At the r2SCAN meta-GGA level, MnP-type PtSi(010) with one adsorbed H atom per cell (134 Å² surface cell) shows an average interfacial Si-H bond length (added atoms to substrate) of 1.49 angstrom.
According to r2SCAN meta-GGA, Si-terminated fluorite NiSi2(111) with an ordered adlayer of one H atom per primitive surface cell (cleaved so that the top layer lies 0.78 Å above the next layer, (Ni), 1×1 cell) (remark: the layer's order was imposed) has an average interfacial Si-H bond length (added atoms to substrate) of 1.49 angstrom.
At the r2SCAN meta-GGA level, C54 TiSi2(001) with 8.3 H atoms per nm², deposited at random and annealed (mean of 2 samples, 157 Å² surface cell, with a the shortest axis and c the longest) (remark: the bare face reconstructs in this cell) shows an average interfacial Si-H bond length (added atoms to substrate) of 1.62 angstrom and an average interfacial Ti-H bond length (added atoms to substrate) of 1.90 angstrom.